DFT results

Ti2W (010) surface (space group P2_1/m, No. 11), 8.9 Å film
functional: N12
near-Fermi-level density of states (DOS, window half-width ≈ 0.2 eV): 1.370 states/eV per atom

Rb5CoTeO2 (space group P4/mmm, No. 123)
functional: HSE
remark: doubtful
theoretical largest energy gap near the Fermi level: 1.869 eV

MoSTe (space group P3m1)
functional: HSEsol
theoretical highest occupied to lowest unoccupied eigenvalue gap: 0.146 eV

ZrTi5NbBi (space group Amm2, No. 38)
functional: GGA-PBEsol
B0: 113 GPa

Pt3Cu4 (space group C2/m, No. 12)
functional: PET-OMAD-S (machine-learned potential)
average volume per atom: 13.0 Å3/atom

RuZnSn4 (space group I4/mcm, No. 140), Cu_Ru center, 1 in 4
functional: r²SCAN
cell parameter a: 6.773 Å
c-axis length: 11.17 Å
mean dopant–neighbour distance over the 10 closest atoms: 2.868 Å
ΔV/V (per-atom volumes): 1.968 %

Z-phase TaCrN (space group P4/nmm), (100) surface, 6.0 Å film
functional: TM
near-Fermi-level density of states (DOS, window half-width ≈ 0.2 eV): 0.765 states/eV per atom

RuNi6Zn (space group P4/mmm, No. 123), neutral H_i center, 32-atom cell, from the pure elements
functional: PET-OMat-S (machine-learned potential)
E_f: -0.06 eV

FePt4Pd4 (110) surface (space group I4/mmm, No. 139), 5.8 Å film
functional: r²SCAN
specific surface energy: 1.79 J/m²

La4SbTe7 (space group P-4m2)
functional: GGA-PBEsol
remark: doubtful
near-Fermi-level density of states (DOS, window half-width ≈ 0.4 eV): 0.213 states/eV per atom

Ta2NbMo3 (space group P4/mmm), neutral Ta vacancy, 24-atom cell, from the pure elements
functional: GGA-PBEsol
E_f: 4.93 eV

Y5ScCu4 (110) surface (space group P4/mmm, No. 123), 7.3 Å film
functional: GGA-PBEsol
WF: 3.16 eV